Crystal & System & Theory & Remark & Result \\
\hline
thermal ALD of IrSi on Si-terminated IrSi(011) (axes b < a < c) from Ir(Me-amd)(CO)2, then Si2Cl6, then H2 & doses: 10 Pa for 2 s then 100 Pa for 10 s then 100 Pa for 10 s, with 5 s purges, Me-amd: N,N'-dimethylacetamidinate & a mean-field microkinetic model on r2SCAN+rVV10//rev-vdW-DF2 (worse than guessing on published processes) & this model missed its lab check; growth from the precursor alone may be false; the precursor already loosens a ligand as it lands; the model has no sink for the precursor's carbon, so any that stays limits growth; unlimited, CVD-like growth from an endless supply of gas, off the film's composition, with solid C favoured & net Ir loading per cycle at T = 300 °C 1.4 atoms/nm²; net Si loading per cycle at T = 300 °C 0.089 atoms/nm²; net Ir loading per cycle at T = 400 °C 29 atoms/nm²; net Si loading per cycle at T = 400 °C 0.90 atoms/nm² \\
Ir(EtCp)(COD)/H$_2$O thermal ALD process for Ir on Ir(111) & doses: 10 Pa for 2 s then 100 Pa for 10 s, with 5 s purges, cod: 1,5-cyclooctadiene & a mean-field microkinetic model on RPBE//rev-vdW-DF2 (worse than guessing on published processes) & this model missed its lab check; the model has no sink for the precursor's carbon, so any that stays limits growth; no growth of Ir; that may be false, as this functional puts deposition too far uphill & net Ir loading per cycle at T = 100 °C 0.00 atoms/nm²; net Ir loading per cycle at T = 200 °C 0.00 atoms/nm²; net Ir loading per cycle at T = 300 °C 0.00 atoms/nm²; net Ir loading per cycle at T = 400 °C 0.00 atoms/nm² \\